Calculated properties

reaction Ru(CH2CHCHCH2)(PhEt)* → Ru(CH2CHCHCH)(PhEt)* + H* on Ru(10-15) precovered with 5.9 NH per nm², 1.69 nm² cell, PhEt: ethylbenzene
functional: RPBE//rev-vdW-DF2
remark: the layer rearranges into a higher form than its reference, and a lower one may exist; the search may have missed a lower arrangement of the layer; it binds differently on the clean surface
transition-state energy relative to that on the clean surface, both referenced to the gas phase: 1.91 eV

fluorinated ZnO(10-10) surface of wurtzite, 11.9 F per nm², surface Zn atom (bonded to 2 O and 2 F, and to Cl of the adsorbate; 2.6 Å below the adsorbate-free surface's top heavy atom) beside intact adsorbed MoO2Cl2, adsorption density 0.75 nm⁻²
functional: r2SCAN on r2SCAN+rVV10 geometries
remark: the surface is metastable, as it has a lower form; partly dissociated, with a bond stretched by over 18%; at best metastable, as a reacted form is lower; a bond of the surface opens
Zn Bader charge (ground state): 1.39 e
QTAIM charge of Zn in the presence of the core hole, including the hole's charge: 1.99 e

rhombohedral LaAlO3 (R-3c), interstitial Cu
functional: hybrid DFT (HSE06)
shortest Cu–O bond length, q = +3: 1.79 Å
shortest Cu–O bond length, q = +2: 1.88 Å
shortest Cu–O bond length, q = +1: 1.92 Å
shortest Cu–O bond length, q = 0: 2.00 Å

C2H5 adsorbed on Mo(110) precovered with 1.7 PhEt per nm², 1.75 nm² cell, PhEt: ethylbenzene
functional: rev-vdW-DF2
remark: the search may have missed a lower arrangement of the layer
q_Bader(ads): -0.54 e
ΔΦ (after minus before adsorption): -0.11 eV
highest harmonic vibrational frequency of the adsorbate: 3006 cm⁻¹

Si vacancy with added 3 H near the interface of nitrided SiO2 on 4H-SiC(11-20), d = 2.2 Å into 4H-SiC from interface 1
functional: hybrid DFT (HSE06)
remark: one site in one model; a broken-symmetry spin state; not checked against measurements
binding energy of 3 H relative to free atoms (positive = bound), in charge state -1 before and after: 12.73 eV

InGaZnO4 (P2/m), N on O's site next to Zn on Ga's site, with its cations ordered, on the O site with 2 Ga + 2 Zn neighbours at a mean 1.99 Å, net spin 2 μB at charge +2 and 1 μB at charge +1, in a metastable form at charge +1
functional: DD-r2SCAN + one-dimensional multiphonon theory with HSE06 coupling
remark: one charge is never the lowest (negative U); other routes probably dominate; such values missed their lab check badly, and real capture can be far faster
direct nonradiative multiphonon electron capture cross section at T = 300 K, initial charge state +2: 1.9e-16 cm²

uncovered (110) face of tantalum, C atom (in C14H17Ru; bonded to 2 H and 2 C; one of 2 alike) of reacted Ru(EtCp)2 (split into C14H17Ru (on Ta) and H (on Ta)), adsorption density 0.81 nm⁻²
functional: r2SCAN on r2SCAN+rVV10 geometries
remark: other products may be lower; a charge-transfer final state, so the main line may lie higher
QTAIM charge of C in the presence of the core hole, including the hole's charge: -1.04 e
Bader electrons gained by the adsorbate upon core-hole creation (overestimates the charge transfer): 0.69

Ga-La co-doped wurtzite AlN with 16.7% Ga and 16.7% La on the cation sites, zero external stress, single Al₃₂Ga₈La₈N₄₈ SQS cell, lowest-lying free (unconstrained) switching path found, 48-f.u. cell
functional: r2SCAN+rVV10
transition-state cell volume normalized per cation site: 24.48 Å^3
(c/a)_TS: 1.620
calculated VBM–CBM gap (at the transition state): 2.34 eV

the second transition state in the aqueous cleavage of the Ge-O bond of Ge(OGeH3)2(OH)-OGeH3 (a cluster model of GeO2) by F⁻, 3 further explicit waters, etchant at 1 mol/L, associative path; at this point: 2 H transfers
functional: ωB97M-V/SMD//B3LYP-D4
Wiberg bond index of the Ge–O bond to the leaving group: 0.75
intrinsic atomic orbital partial charge on the central germanium atom: 1.70 e
leaving-oxygen IAO charge: -0.95 e

a-In–Ga–Zn–O with cation ratio In:Ga:Zn = 1:2:1, O atom (bonded to 1 In, 2 Ga and 1 Zn at 1.93 to 2.30 Å), quenched sample no. 7, free of defects
functional: DFT (r2SCAN)
remark: such values missed their lab check; a learned potential made the glass
electric quadrupole coupling constant C_Q of the O-17 nucleus: 1.06 MHz
ηQ: 0.56

La interface diffusion at the Rh(111) ∥ α-Al₂O₃(0001) CSL interface (Al-terminated), lattices matched 3:1 by surface cells, in-plane rotation 30°, Al₂O₃ lattice strained to fit by -2.2% and -2.2%
functional: DFT-PBEsol
remark: the same calculation in r2SCAN missed its lab check; an idealized interface; the cell's two interfaces act on each other across the thin layer
activation energy for migration of the La–vacancy pair on Rh sites along [-101]: 2.67 eV
activation energy for migration of the La–vacancy pair on Rh sites along [1-21]: 2.67 eV

the aqueous cleavage of the W-O bond of WO2(OH)-OWO2OH (a cluster model of WO3) by OH⁻, 3 further explicit waters, etchant at 1 mol/L, hydrolysis
functional: B3LYP-D4/C-PCM
remark: this method missed its lab check; the vibrations don't confirm a saddle; the metal has fewer neighbors than in many solids, so may react far more easily than its film; the metal may hold too few waters; ωB97M-V's barriers on metals are below measured ones; forms with a further bridge, which can be much lower, were left out
Gibbs free energy increase at 25 °C between the two points that define the ωB97M-V barrier: 49.3 kJ mol⁻¹

gas-phase protolysis SiH(N(CH3)2)3 + PH3 → CH3N(CH3)SiH(PH2)N(CH3)CH3 + HN(CH3)2
functional: ωB97X-D3(BJ)
entropy change from separated reactants to the transition state on the singlet potential energy surface at 298 K and 1 bar: -164.5 J/(mol K)
ZPE contribution to ΔH‡ relative to the separated reactants on the singlet surface: 14.1 kJ mol⁻¹

clean (-111)-oriented monoclinic HfO₂ surface, Cl atom (in Cl4Nb; bonded to Nb, and to Hf of the surface; one of 3 alike) of reacted NbCl5 (split into Cl4Nb (on Hf and O) and Cl (on Hf)), adsorption density 0.76 nm⁻²
functional: r2SCAN on r2SCAN+rVV10 geometries
remark: other products may be lower
Cl Bader charge (ground state): -0.65 e
QTAIM charge of Cl in the presence of the core hole, including the hole's charge: 0.03 e
Bader electrons gained by the adsorbate upon core-hole creation (overestimates the charge transfer): 0.20
range (max − min) of Cl 2p3/2 shifts over like atoms in the initial-state approximation: 0.09 eV

anatase titanium dioxide, substitutional Mg on the Ti site (Mg_Ti), spin state with total moment 1 μB for defect charge +1 and 0 μB for defect charge 0
functional: DD-r2SCAN + one-dimensional multiphonon theory with HSE06 coupling
remark: the same atoms are lower as another defect; the host also self-traps holes; from an extrapolated curve; such values missed their lab check badly, and real capture can be far faster
direct nonradiative multiphonon hole capture cross section at T = 300 K, initial charge state 0: 8.7e-15 cm²

a-Ga₂O₃, Ga atom (bonded to 5 O; 3.63 Å from the defect) at interstitial H (charge +1; as a hydroxyl; nearest metals Ga at 2.3 Å, Ga at 2.4 Å, Ga at 2.7 Å, Ga at 2.7 Å and Ga at 3.0 Å)
functional: LAK on r2SCAN geometries
remark: such values missed their lab check; a learned potential made the glass
⁷¹Ga quadrupole coupling constant (C_Q): -12.4 MHz

a-In–Ga–Zn–O with cation ratio In:Ga:Zn = 1:4:1, O atom (neighbours Zn at 1.88 Å (which has 4 O), Ga at 1.88 Å (4 O), Ga at 1.90 Å (5 O); 2.03 Å from the defect) at an O vacancy (charge +2; the missing O was bonded to 1 In, 2 Ga and 1 Zn; nearest metals Ga at 1.9 Å, Zn at 2.2 Å, In at 2.3 Å, Ga at 2.4 Å and Ga at 3.5 Å), broadened by 1 eV, energy scale aligned to the experimental peak of ZnO
functional: LAK with a full core hole on r2SCAN geometries
remark: such values missed their lab check; a learned potential made the glass; includes a lasting rearrangement of the glass
O K-edge onset energy (σ = 0.25 Mb): 532.24 eV
O K-edge XAS centroid (528–548 eV): 538.64 eV
energy of the 1st of 3 peaks in the oxygen K-edge X-ray absorption spectrum: 534.3 eV
O K-edge XAS peak position (peak 2 of 3): 537.5 eV
hν at O K-edge XAS peak 3 of 3: 541.0 eV

bare silicon (100) with p(2×2) dimer buckling, one impact of a neutral 25 eV Br atom, launched straight down at a 0 K slab, toward a spot 0.1 Å from the highest Si atom, on a line 0.10 Å from a top Si and 1.82 Å from another Si 1.4 Å below the top, depths counted down from the highest host atom, negative values lying above it
functional: r2SCAN molecular dynamics
remark: one trajectory, not a mean
ΔE_pot at 66.2 fs: 6.80 eV
ΔE_pot at 102.8 fs: 11.31 eV
ΔE_pot at 210.7 fs: 12.03 eV
ΔE_pot at 314 fs: 10.62 eV
ΔE_pot at 395 fs: 10.36 eV

zb-AlN:Ga,Lu with Ga on 16.7% and Lu on 16.7% of cation sites, fully relaxed, single Al₃₂Ga₈Lu₈N₄₈ SQS
functional: DFT (LDA)
remark: not checked against measurements
lattice constant a: 4.474 Å

cubic diamond (carbon), O-Sn pair (O_C–Sn_C), charge state 0, Cs symmetry
functional: RPBE at r2SCAN's lattice
interatomic distance d_O–C from the defect O, averaged over 2 adjacent C atoms: 1.403 Å

HfZrO4 (Pc), Sc on Hf's site next to Ti on Hf's site, polar orthorhombic phase, Hf and Zr in alternate (001) planes, charge 0, spin 1/2, about C1 symmetry, nucleus: Zr with 7 O at 2.02 to 2.29 Å, 2.28 Å from the atom with the most spin
functional: r2SCAN on HSE06 geometries
remark: not checked against measurements; a lower, rearranged state exists
e²qQ/h (⁹¹Zr): -34.4 MHz

bare (10-10)-oriented GaN surface, ordered monolayer of the carboxylic acid C9H18O2 (R-COOH → RCOO* + H*, R = octyl, H* on a surface anion), packing density 4.06 molecules/nm², 2 per supercell
functional: rev-vdW-DF2
remark: this kind of calculation missed its lab check; such changes were mostly too negative
surface-dipole contribution to the work function change on coating (vacuum-level step, no band bending): -0.88 eV

clean β-Si₃N₄(0001) surface, C atom (in C4H9Si; bonded to 3 H and Si) of reacted SiMe4 (split into C4H9Si (on Si) and 3 × H (on N)), adsorption density 0.67 nm⁻²
functional: r2SCAN ΔSCF on r2SCAN+rVV10 geometries
remark: not checked against measurements; the surface is metastable, as it has a lower form; other products may be lower
core-level C 1s binding-energy shift (relative to C bonded to 3 H and Si in gaseous SiMe4): 0.08 eV
initial-state part of the C 1s shift (relative to C bonded to 3 H and Si in gaseous SiMe4): 1.10 eV
final-state (screening) part of the C 1s shift (relative to C bonded to 3 H and Si in gaseous SiMe4): -1.02 eV

V_S–H pair near the amorphous HfO₂/1L MoS₂ heterointerface, 1L-MoS₂ side of interface 1, defect-interface separation 1.5 Å
functional: HSE06+D3(BJ)
remark: one site in one model
total spin magnetization in charge state -2: 1 Bohr magnetons
shortest bond length of the H atom, to Mo, charge state -2: 1.861 Å
partial charge of the hydrogen atom from intrinsic atomic orbitals, charge state -2: -0.17 e
maximum Hirshfeld spin moment on a single atom (Mo), charge state -2: 0.69 Bohr magnetons

reaction CO* → C* + O* on Al/Co-terminated CoAl(110) precovered with 6.6 AlCl per nm², slab cell with a surface area of 0.91 nm²
functional: harmonic transition-state theory on RPBE//rev-vdW-DF2
decadic logarithm of the forward rate coefficient in s⁻¹ at 200 °C: -14.6
decadic logarithm of the forward rate coefficient in s⁻¹ at 300 °C: -10.0
decadic logarithm of the forward rate coefficient in s⁻¹ at 400 °C: -6.7
log₁₀(k_−1/s⁻¹), reverse step, per site with θ = 1 for each reacting adsorbate, T = 300 °C: 0.0

gaseous RuClBr2, name: dibromochlororuthenium
functional: binary-encounter-Bethe (BEB) theory on G0W0 levels//ωB97X-D3(BJ)
remark: not checked against measurements
kiz (Maxwellian, Te = 2 eV): 5.1e-16 m³/s
kiz (Maxwellian, Te = 3 eV): 4.3e-15 m³/s
kiz (Maxwellian, Te = 5 eV): 2.7e-14 m³/s
kiz (Maxwellian, Te = 10 eV): 1.3e-13 m³/s

TiAl₃ (titanium trialuminide) (#139), Be diffusing by the vacancy mechanism, on the Al sublattice, in a pair with one Al vacancy
functional: PBEsol on r2SCAN geometries
remark: not checked against measurements; activation energies built on it missed their lab check
barrier to migration parallel to the (001) plane: 1.17 eV
upper bound on the migration barrier for three-dimensional diffusion: 1.41 eV
highest transition-state energy among the impurity hops, referenced to the ground-state impurity–vacancy complex: 1.23 eV

a-GaZnO (Ga:Zn = 1:1), O atom (of a hydroxyl; neighbours Ga at 1.98 Å (which has 5 O), Zn at 2.08 Å (5 O), Zn at 2.25 Å (5 O); H at 0.983 Å; 0.98 Å from the defect) at interstitial H (charge +1; as a hydroxyl; nearest metals Zn at 2.5 Å, Ga at 2.5 Å, Zn at 2.5 Å, Zn at 2.6 Å and Ga at 2.8 Å)
functional: r2SCAN with a full core hole
remark: such values missed their lab check; a learned potential made the glass; includes a lasting rearrangement of the glass
change in oxygen K-edge X-ray absorption onset energy from that of the same atom without the defect: 1.45 eV
O K-edge XANES centroid shift (same atom, with defect minus without): 0.73 eV

gas-phase ligand exchange Rh(EtCp)(cod) + Al(CH3)3 → Rh(CH3)(cod) + Al(EtCp)(CH3)2, cod: 1,5-cyclooctadiene
functional: transition-state theory with Eckart tunneling on ωB97M-V//ωB97X-D3(BJ)
remark: not checked against measurements
log10 of the per-collision reaction probability at 100 °C in the high-pressure limit: -21.0
log10 of the per-collision reaction probability at 200 °C in the high-pressure limit: -16.3
log10 of the per-collision reaction probability at 300 °C in the high-pressure limit: -14.1
log10 of the per-collision reaction probability at 400 °C in the high-pressure limit: -12.9

MgO (magnesium oxide), substitutional Au on the Mg site (Au_Mg), charge +2, spin 1/2, about D4h symmetry, nucleus: Au with 6 O at 2.02 to 2.21 Å, part of the defect and with the most spin
functional: PBEsol on HSE06 geometries
∫(ρ↑ − ρ↓) dV over the atom's Voronoi cell: 0.364 electrons

SiH3Br adsorbed on Mo/Si-terminated tetragonal MoSi2(110)
functional: detailed balance with unit sticking on r2SCAN+rVV10//rev-vdW-DF2
remark: the same calculation in rev-vdW-DF2 missed its lab check on binding energies
log10 k_des(200 °C) in s⁻¹: -2.3
log10 k_des(300 °C) in s⁻¹: 0.9
log10 k_des(400 °C) in s⁻¹: 3.2

gas-phase protolysis Ru(Me-amd)2(CO)2 + H2O2 → Ru(Me-amd)(OOH)(CO)2 + HMe-amd, HMe-amd: N,N'-dimethylacetamidine, Me-amd: N,N'-dimethylacetamidinate
functional: PW6B95-D3(BJ)//ωB97X-D3(BJ)
remark: the same calculation in ωB97M-V missed its lab check on activation energies; the saddle lies below the separated products
activation enthalpy at 298 K relative to the separated reactants on the singlet surface: 26.0 kJ mol⁻¹